a-InGaZnO₄ (low density, 5.24 g/cc), H atom (of a hydroxyl; nearest O at 0.971 and 2.09 Å; its O has Zn at 2.05 Å (which has 5 O), In at 2.15 Å (6 O)) at interstitial H (charge -1; as a hydroxyl; nearest metals Zn at 2.7 Å, In at 2.7 Å, Ga at 3.0 Å, Ga at 3.1 Å and In at 3.2 Å) by HSE06 on r²SCAN geometries (remark: such values missed their lab check, which had only other elements; a learned potential made the glass; metals trap two of the electrons, and in HSE06 such forms are almost never as stable as charge +1; includes a lasting rearrangement of the glass) => quadrupole coupling C_Q of ²H 0.281 MHz, field-gradient asymmetry η 0.04
a-InGaZnO (In:Ga:Zn = 3:1:1), H atom (neighbours Zn at 1.62 Å (which has 3 O), In at 2.00 Å (5 O); nearest O at 2.52 and 2.53 Å) at an O vacancy holding one H (charge -1; as H on metal; the missing O was bonded to 2 In and 1 Zn; nearest metals Ga at 1.1 Å, Zn at 1.8 Å, Zn at 2.0 Å, In at 3.3 Å and Zn at 3.4 Å) by HSE06 on r²SCAN geometries (remark: such values missed their lab check, which had only other elements; a learned potential made the glass; it may ionize in a larger cell; metals trap two of the electrons, and in HSE06 such forms are almost never as stable as charge +1) => quadrupole coupling C_Q of ²H 0.057 MHz, field-gradient asymmetry η 0.40